mBEEF run on AsCrSe(001) surface [P2_13, No. 198], film thickness 12.1 Å (remark: doubtful: it includes the strain energy of another functional's geometry) finished: E_surf = 0.7 J m⁻²
SCAN run on Al4Pt3Rh [Im-3m, No. 229] finished: E_f = -1.2 eV/atom
r2SCAN meta-GGA run on AsLa6P2Te3 [P-1, No. 2], v_Te^0 (site 1 of 2), supercell of 36 atoms finished: density of states within about 0.4 eV of the Fermi energy = 0.481 states/eV per atom
HSE06 hybrid DFT run on SrCa5O6 [C2/m], (010) surface, 5.1 Å film finished: ionization potential = 4.0 eV